First-principles data

The band of the antisymmetric Hf-Cl stretch of Cl bonded to Hf (one mode per cell) at the reacting site before the step O-HfCl3* + iPrOH → O-HfCl2(OiPr)* + HCl (earlier: HfCl4 binds at O-H and loses Cl as HCl) on Q³ α-cristobalite SiO2(101) surface (4.9 SiOH nm⁻²) (1.6 nm² surface cell) was studied in r2SCAN+rVV10 (remark: not checked against measurements; less sure, as it couples to atoms that were held), where its infrared band strength per cell for out-of-plane polarisation equals 5.1 km/mol.